Simulation summary

Formula, Space group, Method, Remark, κ_lat anisotropy (most conductive over least conductive direction) at T = 300 K in HSE06, Smallest principal value of the lattice thermal conductivity tensor at 300 K (HSE06) [W/(m·K)], Orientationally averaged κph at T = 300 K from the BTE with HSE06 force constants [W/(m·K)]
Bi1 Gd1 O8 V2, I4̄m2, Boltzmann equation in the hybrid HSE06, without scattering by spins, 1.6, 2.01, 2.41